Computed values

InGaZnO4:W (R3m) at a doping concentration of 7.7×10²⁰ cm⁻³ (6.25% of In replaced), crystal with Ga and Zn in separate layers, periodic array of neutral dopants, at the undoped r2SCAN lattice, site symmetry 3m, no spin-orbit coupling by TASK on r2SCAN geometries (remark: not checked against measurements; dopant states pin the Fermi level, so the carrier count is an estimate) -> mean energy of the majority-spin W d level in the conduction band (above the valence band edge) 3.04 eV, bottom of the majority-spin W d level in the conduction band (above the valence band edge) 2.87 eV, top of the majority-spin W d level in the conduction band (above the valence band edge) 3.12 eV, filling of the majority-spin W d level in the conduction band 94 %, share on W of the majority-spin W d level in the conduction band 76 %